Crystal; Symmetry; Theory; Bulk modulus K [GPa]; experimental value
TiMoAl2Si2; F222; r²SCAN; 156; -
Ba2As7I; P2_13; r²SCAN; 25; -
Sc2SiAs; Cmcm; r²SCAN; 95; -
Ni4Ge3P9; R-3; r²SCAN; 127; -
Zr3Ge2N2; R-3m; r²SCAN; 159; -
SrPdBN; P4/nmm; r²SCAN; 110; -
K3CaMg5Al3P8; P1; r²SCAN; 49; -
φ-AgIn2; -; r²SCAN; 61; -
GeSi5C6; P31m; r2SCAN+rVV10; 224; -
Mg3Ga4O9; C2/m; r²SCAN; 173; -
Na3SbTe3; P2_13; r2SCAN+rVV10; 18; -
KSr2PbCuO4; P-1; r²SCAN; 59; -
KNb2O5; Cmmm; r²SCAN; 194; -
Cu2ZnMo2O8; P2_1/c; r²SCAN; 45; -
Rb2Mg7Mo12O32; P3m1; r²SCAN; 136; -
CsTi3Bi4Se; P6/mmm; r2SCAN+rVV10; 32; -
Pt6SnBi; Cmcm; GGA-PBEsol; 192; -
ScNb3O6; P6_322; r²SCAN; 173; -
YRhZrRuTe2; R3m; GGA-PBEsol; 128; -
Ag3ThO4; Pm-3n; r²SCAN; 152; -
BeB2ON2; Cmc2_1; r²SCAN; 312; -
MoTeF10; P2_1; r2SCAN+rVV10; 13; -
Ni16Si31B; I-43m; r²SCAN; 166; -
beta-Hg2MoO4; -; r2SCAN+rVV10; 37; -
Ba2La3AsSe2S2; I4/mmm; GGA-PBEsol; 62; -
Cu21W11Se4S40; C2; r²SCAN; 22; -
LaY2SiO5N; Cmc2_1; r²SCAN; 138; -
Cs3PS4; Pnma; r²SCAN; 17; -
KCu2Au3; P6/mmm; r2SCAN+rVV10; 99; -
Mg25Al2O28; C2/m; r²SCAN; 167; -
Hg5Cd12SnSe6S12; Cm; r2SCAN+rVV10; 48; -
TiO2; C2/m; r²SCAN; 98; TiO2 (tetragonal): bulk modulus 206 GPa (polycrystal, 293 K, isotropic average from single-crystal data)